compound & symmetry & functional & remark & result \\
\hline
GeC (germanium carbide) & Imm2 & LDA & doubtful & density of states within about 0.2 eV of the Fermi energy 0.320 states/eV per atom \\
Co3NiCu2 & Cm & PBEsol & - & density of states within about 0.2 eV of the Fermi energy 1.009 states/eV per atom; DOS spin polarization near E_F -66.34 %; maximum atom-resolved spin moment 1.692 Bohr magnetons \\